Calculated properties

Within HSE06, the (023) surface of α-PbO2-type SnO2 in Pbcn (ending in Sn0.25O0.5 (out of SnO2) over Sn0.75O1.5 (out of SnO2) and SnO2, from the bulk band edges) is found to have an E_vac − E_CBM of 5.3 eV. In the lab, SnO2 (P42/mnm) shows an electron affinity of 4.9 eV.
Within HSE06, a Mg3ZnO4(211) slab in P-43m (half a plane of Mg2O2 termination above MgZnO2, from the bulk band edges) is found to have an E_vac − E_CBM of 2.5 eV.
Within HSE06, the (100) surface of Ba4GeSiS8 in Pmc21 (ending in S over Ba2SiS2, from the bulk band edges) is found to have an E_vac − E_CBM of 2.7 eV.
Within r²SCAN+rVV10, an Ag2Al2TeSe3(110) slab in C2 (Se termination above Al, from the bulk band edges) is found to have an E_vac − E_CBM of 4.2 eV.
a ZnSnP2(001) slab in P-4m2 (half a plane of Zn termination above P, from the bulk band edges) was studied in r2SCAN, where its E_vac − E_CBM equals 4.0 eV. When ZnSnP2 (chalcopyrite, I-42d) is measured, the electron affinity is 4.25 eV.
The (10-11) face of lithium niobite (LiNbO2) (half a plane of Li termination above Nb, from the bulk band edges) was studied in r2SCAN, where its E_vac − E_CBM equals 1.7 eV.
a ScIn(PO4)2(310) slab in I-4m2 (O termination above O, InPO (out of InPO2) and O, from the bulk band edges) was studied in r2SCAN, where its E_vac − E_CBM equals 3.6 eV.
Within HSE06, a MgZnSi2P4(001) slab in I-4 (half a plane of MgSi termination above 2 P, from the bulk band edges) is found to have an E_vac − E_CBM of 3.0 eV.
The (001) surface of Sr2P2O7 in Pnma (ending in SrO2 over P, from the bulk band edges) was studied in HSE06, where its E_vac − E_CBM equals 0.1 eV.
Within r2SCAN, a SrRh2O4(010) slab in Pmmn (half a plane of Sr termination above 2 O, from the bulk band edges) is found to have an E_vac − E_CBM of 0.7 eV.
The (100) surface of Lu2Ru2O7 in Fd-3m (ending in half a plane of Lu2Ru2 over O, from the bulk band edges) was studied in r2SCAN, where its E_vac − E_CBM equals 3.5 eV.
a BaAu2S2(103) slab in I41/amd (half a plane of Au termination above S, from the bulk band edges) was studied in r²SCAN+rVV10, where its E_vac − E_CBM equals 3.1 eV.
Within HSE06, a TaNbO5(001) slab in P21/c (2 O termination above Nb, from the bulk band edges) is found to have an E_vac − E_CBM of 5.5 eV.
Within r²SCAN+U, an AlVSbO6(100) slab in P42nm (3 O termination above AlVSb, from the bulk band edges) is found to have an E_vac − E_CBM of 6.0 eV.
a SrRuO3(100) slab in C2/m (O termination above Sr, from the bulk band edges) was studied in HSE06, where its E_vac − E_CBM equals 3.2 eV.
Within r²SCAN+U, the (0001) surface of CoSn(BO3)2 in R-3 (ending in half a plane of Co over BO3, from the bulk band edges) is found to have an E_vac − E_CBM of 2.2 eV.